DFT results

| Compound | Symmetry | System | Method | Result | lab value |
|---|---|---|---|---|---|
| Hf2Mn3Al (10-14) surface | R-3m | - | DFT-r2SCAN | surface energy 2.12 J m-2 | - |
| melilite-type distrontium magnesium disilicate | - | - | the RPA on formation and cohesion (on r²SCAN's orbitals) | compound formation energy from RPA total energies -3.30 eV per atom; E_coh (RPA) 5.84 eV per atom | formation enthalpy -921.74 kcal/mol, or -3.3309 eV/atom (298 K) |
| Sc2WMn6 | I41/amd | - | DFT-r2SCAN | maximum local magnetic moment 3.17 μB; magnetization 0.00 T; magnitude of the spin polarization at the Fermi level 0.00 % | - |
| MgRu | P4/mmm | without spin polarization | DFT-r2SCAN | crystallographic density D_x 6.82 g/cm³; E_coh 3.75 eV per atom; electronic density of states at the Fermi level N(E_F) 1.408 per eV per atom | - |